Computed values

| Crystal | Symmetry | Case | Functional | Remark | Result |
|---|---|---|---|---|---|
| amorphous InGaZnO4 of low density (5.24 g/cm³) | - | O atom (bonded to 1 In, 1 Ga and 1 Zn; 2.37 Å from the defect) at interstitial H (charge -1; as a hydroxyl; nearest metals Zn at 2.5 Å, In at 2.7 Å, In at 2.7 Å, Zn at 3.1 Å and In at 3.3 Å) | HSE06 on r2SCAN geometries | such values missed their lab check; a learned potential made the glass; it may ionize in a larger cell; metals trap two of the electrons, and in HSE06 such forms are almost never as stable as charge +1; includes a lasting rearrangement of the glass | ¹⁷O quadrupolar coupling constant C_Q 4.89 MHz |
| gaseous Nb(NtBu)F3 | - | name: (tert-butylimido)trifluoroniobium | ωB97M-V//ωB97X-D3(BJ) | not checked against measurements | VIE 10.02 eV; adiabatic ionization energy (AIE) 9.39 eV; electron affinity E(optimized neutral) − E(optimized anion) 0.88 eV; anion VDE 1.97 eV |
| titanium disilicide (TiSi₂) | Fddd | freestanding 1.7-nm-thick (001)-oriented thin film, with a the shortest axis and c the longest, 8 atomic layers, with 5.1 N atoms/nm² adsorbed in an ordered layer on the top face, 300 K, current along [1-10], by projection on atomic spheres | DFT-r2SCAN | magnetic here, unlike the bulk, perhaps spuriously; functionals differ widely on its moments | relative contribution of atomic layer 6 from the top (titanium and silicon) to the ballistic conductance 11.0 %; relative contribution of atomic layer 7 from the top (titanium and silicon) to the ballistic conductance 9.9 %; relative contribution of atomic layer 8 from the top (titanium and silicon) to the ballistic conductance 16.7 % |
| cobalt (Co) | Fm-3m | freestanding 0.49-nm-thick (110)-oriented thin film, 4 atomic layers, 300 K, current along [1-10] | r2SCAN on rescaled PBEsol geometries | not checked against measurements | ballistic conductance per unit width at E − E_F = -0.2 eV 8.51 G₀/nm; ballistic conductance per unit width at E − E_F = -0.1 eV 8.77 G₀/nm; ballistic conductance per unit width at E − E_F = +0.1 eV 8.79 G₀/nm; ballistic conductance per unit width at E − E_F = +0.2 eV 9.04 G₀/nm |
| beta-silicon nitride | - | complex of hafnium replacing silicon and phosphorus replacing silicon, charge -1, C1 but nearly Cs symmetry, local vibrational mode: the only one, mostly of atoms other than the defect's P, in a phonon gap | DFT-r2SCAN | its lab check passed, but had no case like this; the structure may be metastable in r2SCAN | ω_harm 782 cm⁻¹; harmonic wavenumber after ¹⁴N → ¹⁵N isotope substitution at an N site 1.70 Å from the defect P atom 776 cm⁻¹ |
| 3C-SiC | F-43m | vacancy of Si next to interstitial H, 3C polytype, charge -1, spin 1, about C3v symmetry, nucleus: C with 3 Si at 1.83 Å, with the most spin, mean of 3 alike | PBEsol on HSE06 geometries | - | ¹³C Fermi contact term a 48.0 MHz; dipolar part of the ¹³C hyperfine interaction, (A∥ − A_iso)/2 20.3 MHz; N↑ − N↓ in the atom's Voronoi cell 0.467 electrons |
| sulfur at the Σ9 (221)[1-10] symmetric tilt grain boundary in fcc iridium | - | most stable interstitial site, one solute atom per 0.89 nm² | DFT-r2SCAN | this method missed its lab check | E_seg vs. substitutional solute in bulk Ir (E_seg < 0: segregation favored) -1.41 eV |
| sublimation Zn2(C10H24N3O)2(Me)2(s) → Zn2(C10H24N3O)2(Me)2(g) (C10H24N3O has SMILES CN(C)CC([O-])(CN(C)C)CN(C)C) | - | molecular crystal, space group P21/c, 2 formula units per primitive cell | r2SCAN+rVV10//rev-vdW-DF2 | the same calculation in rev-vdW-DF2 missed its lab check on differences between like compounds | sublimation energy at 0 K without ZPE 178.6 kJ mol⁻¹; molar enthalpy of sublimation at T = 298 K 175.8 kJ mol⁻¹ |
| free-standing hexagonal BN monolayer with one N atom replaced by Br | - | - | rev-vdW-DF2 | the conduction band edge is a weakly bound state; such values missed their lab check | charge-state transition level (2+/+) under the CBM 5.42 eV; charge-state transition level (+/0) under the CBM 4.84 eV; charge-state transition level (0/-) under the CBM -0.03 eV |
| the Σ25 (430)[001] symmetric tilt grain boundary in diamond-cubic C | - | - | DFT-r2SCAN | - | maximum interstitial hole radius (hole center to nearest nucleus) 1.70 Å |
| the first intermediate in the aqueous cleavage of the Si-N bond of Si(NH2)2F-NHSiH3 (a cluster model of silicon nitride) by HF2⁻ | - | 3 further explicit waters, etchant at 1 mol/L, associative path; at this point: adduct | B3LYP-D4/C-PCM | - | Si–N distance to the leaving group 1.724 Å |
| O-substituted N site in an a-HfO₂ stack with TiN(001) electrodes on both sides and 5.2 more O per square nanometre | - | in the electrode's outer plane at interface 1, at a site bonded to 1 Hf + 5 Ti, 8.6×10¹³ per cm² | LAK | one site in one model; only its sign was checked against measurements | electron barrier shift (positive for an increase in effective work function) -0.09 eV |